DFT results

Calculations on Cs2TiO2F2 in Fmm2, #42 with r²SCAN+rVV10 yield a net magnetic moment of 0.0 μB per atom.
With the Bethe-Salpeter equation (on r²SCAN's bands), we obtain for KMgRhF6 in Pna2_1, #33 a height of the lowest singlet exciton above the lowest triplet of 585.6 meV, a binding energy of the lowest singlet exciton by the Bethe-Salpeter equation of 4.555 eV and a separation of the lowest singlet from the first that isn't dark of 3466 meV.
With HSE06 hybrid DFT, we obtain for elpasolite Cs2NaBiF6 in Fm-3m, #225 an electronic permittivity of 2.30, a lowest optical vibration of 49 cm⁻¹ and a top vibration frequency of 448 cm⁻¹.
With r2SCAN meta-GGA, we obtain for RbBiTe2 in R-3m, #166 an electronic permittivity of 9.95.
With r2SCAN meta-GGA, we obtain for LuNiSn4 in Cmmm a mean ε2 of the transitions between bands from 800 to 2500 nm of 48.4, a mean absorption of a small sphere in water from 700 to 1350 nm of 3.6 μm² per μm³ and a mean absorption of a small sphere in water from 400 to 700 nm of 13.0 μm² per μm³.
With scattering in proportion to the density of states in r²SCAN with spin-orbit coupling, we obtain for Li4CaAs2 in P6_3/mmc, #194 (temperature: 600, doping: 20) a Seebeck coefficient with 10²⁰ electrons per cm³ at 600 K, with scattering in proportion to the density of states of -220 μV/K and a Seebeck coefficient with 10²⁰ holes per cm³ at 600 K, with scattering in proportion to the density of states of 85 μV/K.
With optB86b-vdW, we obtain for InSnCl3 in R-3 a formation energy of -1.1 eV per atom.
Calculations on AlB2-type MgB2 in P6/mmm with DFT (PBEsol) yield a mean linear thermal expansion at 300 K in the full quasi-harmonic approximation by PBEsol of 8.9 10⁻⁶/K and a share of the other modes' expansion at 300 K that stiffening modes cancel, by PBEsol of 0.0 %. When it is measured, the linear thermal expansion coefficient is 8.1 10⁻⁶/K.